## bare W(110) slab, surface W atom (bonded to 10 W, and to Cl of the adsorbate; level with the adsorbate-free surface's top heavy atom) beside intact adsorbed MoO2Cl2, at a coverage of 0.88/nm²
RPBE ΔSCF on r²SCAN+rVV10 geometries results
remark: its lab check passed, but had no case like this; partly dissociated, with a bond stretched by over 18%; at best metastable, as a reacted form is lower
Fermi-referenced W 4f7/2 XPS binding energy calibrated to a single measured peak: 31.28 eV
binding energy offset of the tungsten 4f7/2 photoemission peak from the substrate's own peak: -0.11 eV